First-principles data

When NaBi3Se5 (space group C2/m) is calculated with r2SCAN+rVV10, the volume is 28 Å³ per atom. We ran r2SCAN on MgB2O4 (space group R-3) and found that its volume is 8 Å³ per atom.